{"compound": "Ga3BP2Sb2", "space_group": "Cm", "method": "r2SCAN meta-GGA", "shortest distance from Ga to its first shell of neighbours [Å]": 2.341, "longest distance from Ga to its first shell of neighbours [Å]": 2.658}